Computed values

Task: estimate the transition-state theory on r2SCAN+rVV10 result for the reaction Hf-O-H* + Ti(OMe)4 → Hf-O-Ti(OMe)3* + MeOH (next cycle's ligand exchange; following O-H* + HfCl4 → O-HfCl3* + HCl and then O-HfCl3* + H2O → O-HfCl2(OH)* + HCl and then O-HfCl2(OH)* + H2O → O-HfCl(OH)2* + HCl and then O-HfCl(OH)2* + H2O → O-Hf(OH)3* + HCl; the grafted Hf is bonded to one O and one OH of the surface) on α-cristobalite SiO₂(101) with 4.9 single Si-OH groups per nm² (surface supercell of 1.63 nm²) (remark: this method missed its lab check on barriers; the products lie above the transition state).
Answer: log10 of the rate coefficient in s⁻¹ for crossing the barrier out of the adsorbed state at 100 °C 2.1, log10 of the rate coefficient in s⁻¹ for crossing the barrier out of the adsorbed state at 200 °C 4.3, log10 of the rate coefficient in s⁻¹ for crossing the barrier out of the adsorbed state at 300 °C 5.7 and log10 of the rate coefficient in s⁻¹ for crossing the barrier out of the adsorbed state at 400 °C 6.7

Task: estimate the DFT-r2SCAN result for a Ga atom (bonded to 4 O at 1.81 to 1.92 Å) (the higher in coupling of 2 such) in amorphous InGaZnO₄ cooled from the melt at 3 K/ps (quenched sample no. 2, free of defects) (remark: such values missed their lab check; a learned potential made the glass).
Answer: gallium-71 quadrupolar coupling C_Q 27.4 MHz and electric field gradient asymmetry parameter 0.24

Q: What does r2SCAN+rVV10 give for HNMe2 adsorbed on bare monoclinic HfO2(001) (coverage 0.95 per nm², intact) (remark: the surface is metastable, as it has a lower form)?
A: The adsorption-induced deformation energy of the surface is 0.29 eV, the E_def(adsorbate) is 0.04 eV, the adsorbate-slab interaction energy, excluding deformation energies is -2.07 eV and the E_ads,nl (nonlocal dispersion part of the adsorption energy) is -0.30 eV.

Q: What does DFT-HSE06 give for an Al–Fe defect pair (Al_{Si}–Feᵢ) in c-Si (charge +1, spin 2, about Cs symmetry, nucleus: Fe with 1 Al at 2.45 Å and 9 Si at 2.47 to 2.90 Å, part of the defect and with the most spin) (remark: transition-metal guests' couplings missed their lab check; the orbital term is left out, and may be large)?
A: The principal value of A(⁵⁷Fe) closest to zero is -9.42 MHz, the ⁵⁷Fe principal HFCC (middle of the three by magnitude) is -9.92 MHz, the principal ⁵⁷Fe hyperfine coupling constant of largest magnitude is -19.7 MHz and the core polarisation contribution to the ⁵⁷Fe Fermi contact coupling is -26.1 MHz.

Task: estimate the harmonic transition-state theory on optB88-vdW//rev-vdW-DF2 result for the reaction Ru(cymene)(chd)* → Ru(cyclo[C(C(CH3)2)CHCHC(CH3)CHCH])(chd)* + H* on Ru(0001) precovered with 5.7 NH per nm² (1.59 nm² cell, chd: 1,3-cyclohexadiene, cymene: p-cymene) (remark: the same calculation in rev-vdW-DF2 missed its lab check on clean surfaces' barriers; the barrier may be too high, as the path starts above the reactants' lowest state; any barrier to entering the layer is left out; may be too fast, as any rise to the separated fragments isn't counted).
Answer: base-10 logarithm of the reaction probability per incident gas molecule at 300 °C, if not blocked by the layer -2.0